First-principles data

[transition-state theory on HSE06-D3(BJ)//r2SCAN+rVV10] α-cristobalite SiO₂(101) with a single-silanol surface concentration of 4.9 × 10¹⁴ cm⁻², reaction O-InEt2* + H2O → O-InEt(OH)* + C2H6 (co-reactant's ligand exchange; following O-H* + InEt3 → O-InEt2* + C2H6; the grafted In is bonded to one O and one OH of the surface), 1.63 nm² cell (remark: r2SCAN+rVV10 missed its lab check on barriers): log10 of the rate constant of crossing the barrier in s⁻¹ (from the adsorbed state, 300 °C) = 2.9, log10 of the rate constant of crossing the barrier in s⁻¹ (from the adsorbed state, 400 °C) = 4.2